Formula & Symmetry & Functional & Result \\
\hline
Pd6Ge2Sb & P-62m & r2SCAN meta-GGA & hyperbolic bandwidth 0.00 eV; interband ε$_2$ averaged over 800–2500 nm 37 \\
Zr-Ta-Al compound ZrTaAl$_2$ & Pnma & r2SCAN meta-GGA & n(Zr 4d) per atom summed over filled states 3.1; E$_F$-referenced center of mass of the occupied Zr 4d partial DOS -1.70 eV; n(Ta 5d) per atom summed over filled states 4.1; E$_F$-referenced center of mass of the occupied Ta 5d partial DOS -1.54 eV; n(Al 3p) per atom summed over filled states 2.3; E$_F$-referenced center of mass of the occupied Al 3p partial DOS -2.84 eV \\
NaMnInCl4 & P21/m & r²SCAN+U+rVV10 & n(Mn 3d) per atom summed over filled states 5.2; centroid of the occupied Mn 3d PDOS (E$_{VBM}$ = 0) -3.03 eV; n(In 5s) per atom summed over filled states 1.9; centroid of the occupied In 5s PDOS (E$_{VBM}$ = 0) -1.88 eV; n(In 5p) per atom summed over filled states 0.7; n(Cl 3p) per atom summed over filled states 5.6 \\
hafnium ruthenium zinc germanide (HfRu$_4$Zn$_2$Ge) & P4/mmm & r2SCAN meta-GGA & saturation magnetic polarisation J$_s$ 0.11 T; DOS spin polarization at E$_F$ -29 % \\
RbSbSeS & P$\bar{1}$ & r²SCAN+rVV10 & electron effective mass in a direction tilted 9 degrees from the a axis 0.21 m_e; electron effective mass at 15° from the b axis 1.3 m_e; effective electron mass at 16° to the ab-plane normal 4.0 m_e \\
RhPdPt14 & Amm2 & r2SCAN meta-GGA & total magnetic moment per atom 0.40 Bohr magnetons per atom \\
CrBr2·2H2O & C2/m & HSE06 hybrid DFT & highest Cr on-site moment magnitude within atom-centered spheres 3.13 μ_B \\
bismuth palladium oxide (BiPd$_6$O$_8$) & Fm$\bar{3}$m & r2SCAN meta-GGA & ω$_p$ 1.19 eV; v$_F$,rms 1.54 ×10⁵ m/s; bulk resistivity × electron mean free path 54.0 ×10⁻¹⁶ Ω m² \\